First-principles data

thermal ALD of Ru on Ru(0001) using (ethylbenzene)(1,3-cyclohexadiene)Ru(0) followed by N2O, doses: 10 Pa for 2 s then 100 Pa for 10 s, with 5 s purges, PhEt: ethylbenzene, chd: 1,3-cyclohexadiene by a mean-field microkinetic model on optB88-vdW//rev-vdW-DF2 (worse than guessing on published processes) (remark: this model missed its lab check; the model has no sink for the precursor's carbon, so any that stays limits growth; self-limited growth, with solid C favoured) => net number of Ru atoms deposited per unit area per cycle at 300 °C 0.73 atoms/nm²
thermal ALD of RuSi on Ru/Si-terminated CsCl-type RuSi(110) from Ru(Me-amd)2(CO)2, then Si2H6, doses: 10 Pa for 2 s then 100 Pa for 10 s, with 5 s purges, Me-amd: N,N'-dimethylacetamidinate by a mean-field microkinetic model on rev-vdW-DF2 (worse than guessing on published processes) (remark: this model missed its lab check; growth from the precursor alone may be false; the model has no sink for the precursor's carbon, so any that stays limits growth; no growth of RuSi, with solid Si3N4 favoured; that may be false, as this functional puts deposition too far uphill; not yet steady) => net number of Ru atoms deposited per unit area per cycle at 100 °C 0.00 atoms/nm², net number of Si atoms deposited per unit area per cycle at 100 °C 0.00 atoms/nm², net number of Ru atoms deposited per unit area per cycle at 300 °C 0.010 atoms/nm², net number of Si atoms deposited per unit area per cycle at 300 °C 0.015 atoms/nm²